KAg2PCl6 (R3) by DFT-PBEsol → hole effective mass m_h* harmonically averaged over directions 2.169 m_e
CsHgN3O6 (R3) by BEEF-vdW (remark: doubtful) → hole effective mass m_h* harmonically averaged over directions 1.636 m_e
Rb3KIn4Sb4H4 (R3m) by hybrid DFT (HSE06) (remark: doubtful) → hole effective mass m_h* harmonically averaged over directions 0.168 m_e
Mg5ZnS2Te4 (P3m1) by DFT (LDA) → hole effective mass m_h* harmonically averaged over directions 0.455 m_e
MgGeO3 (R3), R3 chemical order, 88% hetero-pairs by DFT-PBEsol (remark: doubtful) → hole effective mass m_h* harmonically averaged over directions 2.322 m_e
Na2HfF6 (Immm) by DFT (r2SCAN) → hole effective mass m_h* harmonically averaged over directions 3.830 m_e, G_VRH 31.92 GPa, Young's modulus E in the Hill approximation 81.60 GPa, ν_VRH 0.278, polycrystalline longitudinal elastic wave velocity v_l 4.525 km/s
Yb4As2O (I4/mmm) by r²SCAN+D4 (remark: 4f levels left out) → hole effective mass m_h* harmonically averaged over directions 0.448 m_e, median of the optical transition energies 4.503 eV
KAlTe2 (P4_2/m), under biaxial strain of +1.5% in the (001) plane by SOGGA → hole effective mass m_h* harmonically averaged over directions 0.855 m_e, strain energy 0.692 meV atom⁻¹, mean biaxial stress (tension positive) 0.170 GPa
Al5P2Sb3 (Imm2) by DFT (r2SCAN) → hole effective mass m_h* harmonically averaged over directions 0.293 m_e
SnReF6 (R-3) by hybrid DFT (HSE06) → hole effective mass m_h* harmonically averaged over directions 2.477 m_e, maximum site-projected spin moment 2.698 Bohr magnetons
C6H4F4I2N2 (P-1) by HSE06+D3 (remark: doubtful) → hole effective mass m_h* harmonically averaged over directions 1.356 m_e
MgPb2ZnS4 (I-4), at 1 GPa by DFT-PBEsol → hole effective mass m_h* harmonically averaged over directions 0.950 m_e
In2Sc3Ga2N7 (I4mm) by DFT (r2SCAN) → hole effective mass m_h* harmonically averaged over directions 0.657 m_e
orthorhombic perovskite BiInO3 (Pna2_1), +1.6% [010] uniaxial strain by DFT-PBEsol (remark: doubtful) → hole effective mass m_h* harmonically averaged over directions 2.938 m_e
Pb2Mg2SSe3 (P4mm) by DFT-PBEsol → hole effective mass m_h* harmonically averaged over directions 0.330 m_e
KLiCdS2 (C2/m) by DFT (r2SCAN) → hole effective mass m_h* harmonically averaged over directions 0.862 m_e
Li2InBiCl6 (R-3) by DFT-PBEsol → hole effective mass m_h* harmonically averaged over directions 0.692 m_e
Ba3RhC3N3 (P6_3/m) by DFT (r2SCAN) → hole effective mass m_h* harmonically averaged over directions 1.411 m_e
BaCaSnO4 (Cmc2_1) by DFT-PBEsol (remark: doubtful) → hole effective mass m_h* harmonically averaged over directions 1.937 m_e
hcp Ar (P6_3/mmc) by DFT (LDA) → hole effective mass m_h* harmonically averaged over directions 2.009 m_e
C4H6N6O3 (C2/c), -2.4% biaxial strain in the (001) plane by rVV10 → hole effective mass m_h* harmonically averaged over directions 3.208 m_e, strain energy 1.733 meV atom⁻¹, mean biaxial stress (tension positive) -1.232 GPa
Tl2CdPbS4 (I-42m) by TM (remark: doubtful: the gap is so narrow that the bands may be inverted) → hole effective mass m_h* harmonically averaged over directions 0.482 m_e
CuFeBr2I2 (P1), +2% biaxial strain in the (001) plane, other dimensions held by HSE03 → hole effective mass m_h* harmonically averaged over directions 2.560 m_e, maximum site-projected spin moment 3.921 Bohr magnetons
Bi2GeO5 (Cmc2_1), under biaxial strain of -2% in the (100) plane by DFT-PBEsol → hole effective mass m_h* harmonically averaged over directions 1.831 m_e, strain energy 4.610 meV atom⁻¹, mean biaxial stress (tension positive) -2.362 GPa